Computed values

AuSi15C16 (Cm) | r2SCAN | formation enthalpy: -0.09 eV/atom
rhombohedral Lu2Zn17 (R-3m, no. 166) | r2SCAN | formation enthalpy: -0.24 eV/atom
triclinic Y6Bi17CrO36 (P1, no. 1) | r2SCAN | formation enthalpy: -1.90 eV/atom
tetragonal Sc5Ir4Ag (P4/mmm, no. 123) | r2SCAN | formation enthalpy: -0.97 eV/atom
hexagonal La23FeAl72 (P-6m2, no. 187) | r2SCAN | formation enthalpy: -0.43 eV/atom
orthorhombic K2ZnGe2O6 (C222_1, no. 20) | r2SCAN | formation enthalpy: -1.91 eV/atom
Li2MgSnS4 (I-4) | HSE06 | formation enthalpy: -1.17 eV/atom
tetragonal AgCd2GaTe4 (I-42m, no. 121) | r2SCAN+rVV10 | formation enthalpy: -0.40 eV/atom
trigonal RaSrTa4N8 (P-31m, no. 162) | r2SCAN | formation enthalpy: -1.34 eV/atom
orthorhombic La3AlGe3 (Imm2, no. 44) | r2SCAN+rVV10 | formation enthalpy: -0.86 eV/atom
monoclinic Co4B3 (C2/c, no. 15) | r2SCAN | formation enthalpy: -0.17 eV/atom
tetragonal PbPr2Se4 (I-42d, no. 122) | r2SCAN+rVV10 | formation enthalpy: -1.76 eV/atom
Ti2VNi12Al (P-6m2) | r2SCAN | formation enthalpy: -0.40 eV/atom
orthorhombic CaAg4Al (Cmmm, no. 65) | r2SCAN | formation enthalpy: -0.22 eV/atom
monoclinic Na2ZnO2 (P2_1/c, no. 14) | HSE06 | formation enthalpy: -1.41 eV/atom [expt.: Na2ZnO2 (phase not stated): formation enthalpy -188 kcal/mol, or -1.63 eV/atom (298 K)]
trigonal MgAl2Si2 (P-3m1, no. 164) | r2SCAN | formation enthalpy: -0.03 eV/atom
cubic Eu2RuH6 (Fm-3m, no. 225) | r2SCAN | formation enthalpy: -0.68 eV/atom
tetragonal SrCaZn (P4/nmm, no. 129) | r2SCAN | formation enthalpy: -0.14 eV/atom
orthorhombic BaSrAuGe3 (Fmmm, no. 69) | r2SCAN | formation enthalpy: -0.72 eV/atom
BiInO2 (R-3m) | r2SCAN+rVV10 | formation enthalpy: -1.41 eV/atom
hexagonal KSnSb (P6_3mc, no. 186) | r2SCAN+rVV10 | formation enthalpy: -0.43 eV/atom
LiSc3Te4 (I4/mmm) | r2SCAN | formation enthalpy: -1.33 eV/atom
YCu2Te3 (C2/m) | HSE06 | formation enthalpy: -0.74 eV/atom
orthorhombic Rb2SnO3 (Cmcm, no. 63) | HSE06 | formation enthalpy: -1.57 eV/atom